Compound & Space group & Case & Functional & Remark & Result \\
\hline
N_O in amorphous In-Ga-Zn-O (In:Ga:Zn = 5:1:3) & - & in place of O that had bonds to Ga (1.92 Å), Zn (2.14 Å) and In (2.26 and 2.28 Å), n-type limit (EF at CBM), ½N2 and ½O2 reservoirs & r2SCAN & a learned potential made the glass; not checked against measurements, and a related check on crystals missed; a single hole may be bound too weakly; one site in one model & formation energy in charge state 0 4.68 eV \\
CHC(C)O* → CCO* + CH* on Ir(211) & - & - & harmonic transition-state theory on rev-vdW-DF2 & this method missed its lab check on barriers & log10(k1/s⁻¹), forward step, T = 200 °C 4.3; log10(k1/s⁻¹), forward step, T = 300 °C 5.9; log10(k1/s⁻¹), forward step, T = 400 °C 7.1; common logarithm of the rate constant of the back reaction in s⁻¹ per site, at 300 °C and unit coverages 4.8 \\
reaction Rh(MeCp)(chd)* → Rh(cyclo[CH2CHCHCHCHCH])(MeCp)* + H* on Rh(111) & - & chd: 1,3-cyclohexadiene & r²SCAN+rVV10//rev-vdW-DF2 & this method puts whole depositions too far uphill; the slab's lower magnetic state isn't used & ΔE of reaction with adsorbates at infinite separation -2.69 eV \\
glassy InGaZnO4 & - & O atom (of a hydroxyl; neighbours Ga at 1.92 Å (which has 4 O), In at 2.21 Å (6 O), Zn at 2.29 Å (5 O); H at 0.982 Å; 0.98 Å from the defect) at interstitial H (charge +1; as a hydroxyl; nearest metals Zn at 2.2 Å, Ga at 2.3 Å, In at 2.4 Å, In at 2.6 Å and Zn at 2.7 Å), broadening = 1 eV, energy calibrated to expt. ZnO peak & r²SCAN with half a core hole & such values missed their lab check; a learned potential made the glass & rising-edge energy at 0.25 Mb in the O K-edge absorption spectrum 534.05 eV; normalized first moment of the O K-edge XAS spectrum over 528–548 eV 540.09 eV; E_peak (O K-edge XAS, peak 1 of 2) 536.6 eV; O K-edge XAS peak position (peak 2 of 2) 540.2 eV \\
bare Cu(111) & - & band of the skeletal bend at CH bonded to two C (mixed with the bend of CH bonded to two C and Cu; C-C stretch of CH bonded to two C; the 2nd highest in wavenumber of 5 such; one mode per cell) at the reacting site after the step aniline → NHPh* + H* (aniline dissociates at a bond to H), 0.9 nm² cell & r²SCAN+rVV10 & such values missed their lab check in r2SCAN+rVV10; the product may have lower forms & band position (harmonic approximation) 823 cm⁻¹ \\
4-layer stack of InSe in AbbA BccB CaaC AccA stacking & - & anion positions in capital letters, lowest atomic plane first & HSE06 on r²SCAN+rVV10 geometries & not checked against measurements & average electrostatic potential at the atoms of layer 2 relative to those of layer 1 (layers numbered from the bottom) 13.7 mV; average electrostatic potential at the atoms of layer 3 relative to those of layer 2 (layers numbered from the bottom) -0.1 mV; average electrostatic potential at the atoms of layer 4 relative to those of layer 3 (layers numbered from the bottom) -13.2 mV \\
oxidation of the Ge–Si bond in Ge(SiH3)(OH)2-SiH3 (a cluster model of SiGe) by aqueous H2O2 in the presence of H3O⁺ & - & extra explicit H2O: 3, etchant: 1 M and preassociated, oxidation: multistep & r²SCAN-D4/SMD//B3LYP-D4 & this method missed its lab check; in ωB97M-V/SMD it lies below a neighboring minimum, so is no barrier from that side & Gibbs activation energy ΔG‡ of TS1 measured from the separate reactants (2 H transfers with formation of the Si-O bond, 25 °C) 56.3 kJ mol⁻¹ \\
amorphous Si3N4 with 4.3 NH2 and 4.3 NH per nm² & - & tetrakis(dimethylamido)hafnium adsorbed on a full inhibitor layer of pivalic acid (bound by tBuCOOH + NH2* → C5H9O2* + NH3; 3.4 per nm²), less one molecule per cell,, 1.16 nm² cell & optB88-vdW//r²SCAN+rVV10 & not checked against measurements; one patch of a glass that a learned potential made; the slab has a lower form & adsorption energy of the intact molecule, negative when bound -1.08 eV \\
reaction Ni(EtCp)2* + H* → Ni(EtCp)* + EtCpH* on Si-terminated NiSi2(111) & - & EtCpH: 1-ethylcyclopentadiene & r²SCAN+rVV10//rev-vdW-DF2 & the same calculation in rev-vdW-DF2 missed its lab check; the path may rise further; only an estimate, as no saddle converged & activation energy relative to the separately adsorbed reactants 1.15 eV \\
post-reaction complex in the gas-phase reaction of H2O with SiF(OSiH3)3 to give HF and Si(OH)(OSiH3)3 & - & singlet; second reactant: a molecular model of a fluoride; surface modeled: silica & PBE0-D3(BJ)//ωB97X-D3(BJ) & not checked against measurements & enthalpy minus the summed enthalpies of the isolated reactants, all at 298 K 7.1 kJ mol⁻¹ \\
V_O + 2 H near the a-Al2O3/a-InGaZn4O7 interface & - & 0.2 Å into the a-Al2O3 from interface 1 & HSE06 & one site in one model; the passivant doesn't stay bonded at the defect; a nearby site is lower; a lower state of another sort isn't counted; its depth differs with its charge; this method missed its lab check & Et − Ev (+4/+2), a-InGaZn4O7 1.51 eV \\
monoclinic HfO2 & P21/c, No. 14 & H–F defect pair (H_i–F_i), charge +1, spin 1/2, about C1 symmetry, nucleus: O with 1 F at 2.12 Å, 3 Hf at 2.17 to 2.22 Å and 1 O at 2.23 Å, with the most spin & PBEsol on HSE06 geometries & - & isotropic hyperfine interaction with the oxygen-17 nucleus -42.6 MHz; anisotropic part b of the ¹⁷O hyperfine interaction (A∥ = a_iso + 2b) -93.4 MHz; electric quadrupole interaction constant eQV_zz/h of O-17 -8.62 MHz; N↑ − N↓ in the atom's Voronoi cell 0.587 electrons \\
MgO (100) surface, no adsorbates & - & reaction Mg(acac)* + Hacac(g) → Mg(acac)2* + H* (on O) at a top Mg atom (originally bonded to 5 O), 1.41 nm^2 surface supercell & ωB97M-V//r²SCAN+rVV10 & not checked against measurements; a state may be metastable; crowded by its periodic images & reaction energy ΔE for taking up the ligand -1.34 eV \\
complex of Ti(C2H5)F3 with Al(C2H5)2F formed when TiF4 and Al(C2H5)3 exchange ligands in the gas phase & - & singlet state & r²SCAN-D4//ωB97X-D3(BJ) & not checked against measurements & enthalpy minus the summed enthalpies of the isolated reactants, all at 298 K -141.8 kJ mol⁻¹ \\
Co(CH3CH(CH2)CH3)(tmeda)Cl adsorbed on Al/Co-terminated CoAl(110) & - & tmeda: tetramethylethylenediamine & RPBE//rev-vdW-DF2 & the same calculation in rev-vdW-DF2 missed its lab check; a bond is so stretched that an adsorbate may be little more than its pieces & formation energy relative to Co(s), CH4(g), NH3(g), HCl(g) and H2(g) 10.70 eV \\
gaseous Te(NHMe)2 & - & name: bis(methylamido)tellurium & ωB97X-D3(BJ) & - & Te–N interatomic distance (central atom to ligand) 1.992 Å; angle subtended at Te by two N atoms 106 degrees \\
elementary step HCl* → Cl* + H* on the Si-terminated (111) surface of C54-TiSi2 & - & - & optB88-vdW//rev-vdW-DF2 & not checked against measurements & ΔE of reaction with adsorbates at infinite separation -1.04 eV \\
gas-phase reaction RuCp(allyl)(CO) → RuCp(CO) + allyl & - & - & ωB97M-V//PBE0-D3(BJ) & not checked against measurements; unsure, as CCSD(T) disagrees & bond dissociation enthalpy (BDE) at 298 K 352.6 kJ mol⁻¹; Gibbs free energy of reaction at 298 K and 1 bar 290 kJ mol⁻¹; Gibbs free energy of reaction at 500 K and 1 bar 248 kJ mol⁻¹; Gibbs free energy of reaction at 700 K and 1 bar 206 kJ mol⁻¹ \\
clean CoSi2(111) with the surface stacking sequence Si/Co/Si & - & N atom (bonded to 2 C and Ti) of intact adsorbed Ti(NMe2)4, coverage = 0.91/nm2 & RPBE ΔSCF on r²SCAN+rVV10 geometries & not checked against measurements; the hole is probably overscreened in this small cell & XPS chemical shift of N 1s relative to nitrogen bonded to 2 C and Ti in gaseous tetrakis(dimethylamido)titanium, corrected by adding the adsorbate-free substrate's work function 0.31 eV \\
amorphous Al2O3 film surface with an areal OH density of 7.2/nm² & - & reaction Hf(NO3)4 → Hf(NO3)3* + NO3*, simulation cell cross-section 1.11 nm² & rev-vdW-DF2//r²SCAN+rVV10 & r2SCAN+rVV10 missed its lab check on barriers; a lower path may exist; includes a surface proton's move; one patch of a glass that a learned potential made; other bonds change too; the slab has a lower form & activation energy from the adsorbed state 1.71 eV \\
the gas-phase dissociative electron attachment e⁻ + PH2(OSiMe3) → PH(OSiMe3)⁻ + H & - & - & B2GP-PLYP-D3(BJ)//ωB97X-D3(BJ) & not checked against measurements & thermochemical threshold Eth(0 K) 2.36 eV \\
OH-terminated α-quartz SiO2(0001) with 9.7 OH nm⁻² as geminal silanols & - & C atom (bonded to H, O and 2 C) of intact adsorbed AlMe2(OiPr), coverage = 0.70/nm2 & HSE06 ΔSCF on r²SCAN+rVV10 geometries & its lab check passed, but had no case like this & C 1s binding energy (referenced to the vacuum level of the adsorbate-free surface, calibrated to one measured line) 291.62 eV \\
ring cleavage of surface-bound cyclo[C(CH2CH3)(O)CCCCH] to give the open-chain species CH3CH2C(C)(O)CHCC* on Ru(10-15) & - & - & harmonic transition-state theory on r²SCAN+rVV10//rev-vdW-DF2 & the same calculation in rev-vdW-DF2 missed its lab check on barriers; the barrier may be too low, as DFT didn't follow the whole path & log10(k1/s⁻¹), forward step, T = 200 °C 10.4; log10(k1/s⁻¹), forward step, T = 300 °C 10.9; log10(k1/s⁻¹), forward step, T = 400 °C 11.3; log10 of the reverse rate constant in s⁻¹ at 300 °C 1.2 \\
anatase polymorph of TiO2 doped substitutionally with 1 Sc (for Ti) and interstitially with 1 H per 8 formula units & - & configuration: lowest energy found, stress: zero, space group: Cm, axes: ideal anatase with a ≤ b & r²SCAN+rVV10 & not checked against measurements; includes local shifts around the defects & average polar displacement of Ti along a 0.026 Å; average polar displacement of Ti along b 0.000 Å; site-averaged Ti polar displacement δc 0.012 Å; polarization P from ionic displacements and formal charges 2.5 μC/cm2 \\
clean W(110) & - & tetrakis(tert-butoxo)hafnium adsorbed on a full inhibitor layer of ethanol (bound by EtOH → C2H5O* + ½ H2; 6.7 per nm²), simulation cell cross-section 1.48 nm² & transition-state theory on r²SCAN+rVV10 & not checked against measurements; with estimated vibrations & decadic logarithm of the molecular desorption rate constant in s⁻¹ at 150 °C 12.8 \\
near-interfacial H_i defect in an a-Al2O3/a-InGaZnO4 stack & - & site in a-Al2O3 at 0.1 Å from interface no. 2, bound to 1 O in the +1 state and to 1 Ga in the -1 state & HSE06 & one site in one model & total spin magnetic moment (q = -1) 0.00 μB; nearest-neighbor distance of the H atom, to Ga, charge state -1 1.508 Å; IAO-based partial atomic charge on H at total charge -1 -0.12 e \\
BPSG with an atomic ratio B:P:Si = 3:2:14 (modeled as Si28B6P4O75) & - & one Ar atom, one cell's bottleneck, 7 Si/1 B/3 P/11 O ring, center 2.36 Å from nearest pristine-glass atom, min. contact 2.69 Å (Ar–O) & r²SCAN on r²SCAN+rVV10 geometries & not checked against measurements; the glass is a bond-switching model & activation energy for permeation, from the gas phase to the top of the easiest path through the glass 0.94 eV; activation energy for diffusion, from the most stable site to the top of the easiest path through the glass 0.99 eV \\
an O vacancy with added 2 F near the interface of amorphous HfO2 on amorphous In3GaZn2O8 & - & 6.4 Å into the amorphous In3GaZn2O8 from interface 1 & HSE06 & one site in one model; a lower structure may be missing; not checked against measurements & binding energy (positive if bound) relative to 2 separate atoms of interstitial F 5.4 Å into the amorphous In3GaZn2O8, Fermi level at the VBM of amorphous In3GaZn2O8 -3.93 eV; EB (bound if positive) relative to 2 separate interstitial F atoms at 5.4 Å in a-In3GaZn2O8, for EF = E_midgap(a-In3GaZn2O8) 0.59 eV; F binding energy, positive when bound, referenced to 2 separate F_i 5.4 Å into a-In3GaZn2O8, EF at the CBM of a-In3GaZn2O8 1.64 eV \\
CaZn2 & P63/mmc & r2SCAN structure & r²SCAN + Boltzmann transport with a constant mean free path & this method missed its lab check & ordinary Hall coefficient R0 at 295 K in a weak field parallel to a (negative for electron-like carriers) 2.51 ×10⁻¹⁰ m³/C; weak-field ordinary Hall constant at 295 K for a c-axis field (positive if hole-like) 0.872 ×10⁻¹⁰ m³/C; directional mean of the ordinary Hall coefficient for ωcτ ≪ 1 at 295 K (RH < 0 for electrons) 1.96 ×10⁻¹⁰ m³/C \\
m-ZrO2 & - & Zr-site Si (SiZr), overall spin moment 1 μB when the defect charge is -1, 0 μB when it is -2 & DD-r²SCAN & a lower electronic state was found; the host also self-traps holes; such values missed their lab check & PL FWHM (0 K, hole capture, initial charge -2) 0.65 eV \\
N_O in amorphous In-Ga-Zn-O (In:Ga:Zn = 4:2:3) & - & site: O, original bonds: O–In 2.07 Å, O–In 2.10 Å, O–In 2.17 Å & HSE06 (relaxed in HSE06) & a learned potential made the glass; not checked against measurements, and a related check on crystals missed; one site in one model & donor ionization energy (+/0) 0.62 eV; (0/-) CTL below the CBM 0.36 eV; (+/-) CTL above the VBM 1.78 eV; (+/0) CTL above the VBM 1.64 eV; acceptor ionization energy (0/-) 1.91 eV \\
a free-standing (110) film of 4 cation layers cut from rutile (P42/mnm) TiO2 & - & 2×1 cell, with 4 H2O taken up on each face per 38 Å² cell & one-shot HSE06 on r²SCAN+rVV10 orbitals and geometries & not checked against measurements; some molecules are loosely bound and turn easily; sensitive to the arrangement of H; one-shot gaps come out too wide in this compound; the k-mesh can miss a band edge & electron affinity E_vac − EC (avg. of both sides) 3.31 eV; theoretical bandgap (counting any surface states) 4.0 eV \\